Computed values

vdW-DF-cx run on Ni2GaSb in Pmn21 finished: density of states within about 0.2 eV of the Fermi level = 0.320 states/eV per atom
DFT (PBEsol) run on Al6MoO12 in R-3, +3.38% [11-20]/[1-100] shear strain finished: energy relative to the unstrained cell = 4.011 meV/atom, shear stress = 4.211 GPa
DFT (PBE) run on Hf3Ni4 in R-3 finished: density = 11.89 g/cm³, mean distance to the nearest neighbour = 2.554 Å, lattice constant a = 11.92 Å, lattice constant c = 5.243 Å, mean distance from the Hf site to its 10 nearest neighbours = 2.762 Å
DFT (PBEsol) run on ordered In0.2Ga0.8As0.4Sb0.6 in R3m, +1% (0001) biaxial strain finished: strain normal to the (0001) plane = -0.497 %
PBE+D3(BJ) run on I4Zr in P2/c, under an applied pressure of 6 GPa finished: calculated band gap = 0.75 eV
DFT (PBEsol) run on Ga4P3Sb in Cm finished: lowest optical phonon at the zone centre (negative if imaginary) = 51.83 cm⁻¹
r2SCAN meta-GGA run on Y3In2Al2GaN8 in Cm, +1.2% uniaxial strain along [100] finished: mean electron effective mass = 0.65 m_e
MACE-MPA-0 (machine-learned potential) run on PPdTe in Cm (remark: doubtful: it relaxed to a cell whose proportions differ from the given one's by over 8%) finished: shear modulus (Hill average) = 23.58 GPa, Young's modulus (Hill average) = 63.93 GPa, Poisson's ratio (Hill average) = 0.356, longitudinal speed of sound in a polycrystal = 3.787 km/s, transverse speed of sound in a polycrystal = 1.792 km/s, elastic Debye temperature = 221.2 K
r2SCAN meta-GGA run on Al4TaTi in F222 finished: density of states within about 0.2 eV of the Fermi level = 0.803 states/eV per atom, spin polarisation near the Fermi level = 17.77 %, largest spin moment on one atom = 0.798 μB
r2SCAN meta-GGA run on N2SZr2 in P6_3/mmc, +1.5% [1-100]/[11-20] shear strain finished: mean electron effective mass = 0.43 m_e
DFT (PBEsol) run on As2BiHf3Ru3 in P3, +3% (0001) biaxial strain finished: volume = 17.5 Å³/atom
rSCAN run on ordered Zr0.5Ti0.5N in P4/mmm (remark: doubtful: it includes the strain energy of another functional's geometry) finished: energy relative to the P2/m structure = 22.37 meV/atom
SevenNet-0 (machine-learned potential) run on O4TaTi in Cmmm, +1% (100) biaxial strain finished: volume = 11.6 Å³/atom
DFT (PBE) run on LaTaN2O in Fmmm (remark: doubtful) finished: hole mass (harmonic mean over directions) = 2.849 m_e
DFT (PBEsol) run on Co2MnNi in Pmma, +2% axial strain in the [010] direction finished: net magnetic moment = 1.19 μB/atom
DFT (PBE) run on BiBrHg2 in R-3m finished: density of states within about 0.2 eV of the Fermi level = 0.471 states/eV per atom, mean Fermi velocity = 5.738 10⁵ m/s